DFT results

compound	symmetry	theory	result
CoAl5	Pmma	r2SCAN meta-GGA	imaginary part of the dielectric constant due to interband transitions at 3 eV 25; imaginary part of the dielectric constant due to interband transitions at 5 eV 6.1
SrAu2InAl intermetallic	P4/nmm	r2SCAN meta-GGA	imaginary part of the dielectric constant due to interband transitions at 3 eV 4.3; imaginary part of the dielectric constant due to interband transitions at 5 eV 5.2
Sc4SbS3	P6_3/mmc	r2SCAN meta-GGA	imaginary part of the dielectric constant due to interband transitions at 0.5 eV 70; imaginary part of the dielectric constant due to interband transitions at 0.75 eV 49; imaginary part of the dielectric constant due to interband transitions at 1 eV 32; imaginary part of the dielectric constant due to interband transitions at 1.25 eV 19; imaginary part of the dielectric constant due to interband transitions at 1.5 eV 9.7; imaginary part of the dielectric constant due to interband transitions at 2 eV 6.0
YRu6As4 (yttrium ruthenium arsenide)	P-6m2	r2SCAN meta-GGA	imaginary part of the dielectric constant due to interband transitions at 0.5 eV 40; imaginary part of the dielectric constant due to interband transitions at 0.75 eV 40; imaginary part of the dielectric constant due to interband transitions at 1 eV 37; imaginary part of the dielectric constant due to interband transitions at 1.25 eV 30; imaginary part of the dielectric constant due to interband transitions at 1.5 eV 26; imaginary part of the dielectric constant due to interband transitions at 2 eV 21
Y3Se4 (yttrium selenide)	I4/mmm	r²SCAN+rVV10	imaginary part of the dielectric constant due to interband transitions at 3 eV 3.7; imaginary part of the dielectric constant due to interband transitions at 5 eV 7.1
CuAg5 intermetallic	P4/mmm	r2SCAN meta-GGA	imaginary part of the dielectric constant due to interband transitions at 0.5 eV 17; imaginary part of the dielectric constant due to interband transitions at 0.75 eV 4.0; imaginary part of the dielectric constant due to interband transitions at 1 eV 1.6; imaginary part of the dielectric constant due to interband transitions at 1.25 eV 0.85; imaginary part of the dielectric constant due to interband transitions at 1.5 eV 0.51; imaginary part of the dielectric constant due to interband transitions at 2 eV 0.51
MgTi4SnC2 (magnesium titanium tin carbide)	P-6m2	r2SCAN meta-GGA	imaginary part of the dielectric constant due to interband transitions at 3 eV 14; imaginary part of the dielectric constant due to interband transitions at 5 eV 10
LaCoAl4Si2 (lanthanum cobalt aluminum silicide)	P4/mmm	r2SCAN meta-GGA	imaginary part of the dielectric constant due to interband transitions at 0.5 eV 29; imaginary part of the dielectric constant due to interband transitions at 0.75 eV 27; imaginary part of the dielectric constant due to interband transitions at 1 eV 29; imaginary part of the dielectric constant due to interband transitions at 1.25 eV 29; imaginary part of the dielectric constant due to interband transitions at 1.5 eV 28; imaginary part of the dielectric constant due to interband transitions at 2 eV 25
LaPd2SnBi intermetallic	P4/nmm	r2SCAN meta-GGA	imaginary part of the dielectric constant due to interband transitions at 3 eV 11; imaginary part of the dielectric constant due to interband transitions at 5 eV 7.8
TiMo3	P21/m	r2SCAN meta-GGA	imaginary part of the dielectric constant due to interband transitions at 3 eV 21; imaginary part of the dielectric constant due to interband transitions at 5 eV 16
Sr2Cu4GaSi3 (strontium copper gallium silicide)	P-4m2	r2SCAN meta-GGA	imaginary part of the dielectric constant due to interband transitions at 0.5 eV 45; imaginary part of the dielectric constant due to interband transitions at 0.75 eV 29; imaginary part of the dielectric constant due to interband transitions at 1 eV 18; imaginary part of the dielectric constant due to interband transitions at 1.25 eV 19; imaginary part of the dielectric constant due to interband transitions at 1.5 eV 16; imaginary part of the dielectric constant due to interband transitions at 2 eV 9.3
Sc5HfPt6	Immm	r2SCAN meta-GGA	imaginary part of the dielectric constant due to interband transitions at 0.5 eV 21; imaginary part of the dielectric constant due to interband transitions at 0.75 eV 9.1; imaginary part of the dielectric constant due to interband transitions at 1 eV 8.3; imaginary part of the dielectric constant due to interband transitions at 1.25 eV 8.7; imaginary part of the dielectric constant due to interband transitions at 1.5 eV 7.8; imaginary part of the dielectric constant due to interband transitions at 2 eV 6.7